First-principles data

formula; space group; method; DOS near E_F (about ±0.4 eV) [states/eV per atom]; spin polarization P close to the Fermi level [%]; largest single-site spin moment (m_max) [μ_B]
IrCo2Pd2; P4/n; PBEsol; 1.290; -13.13; 1.647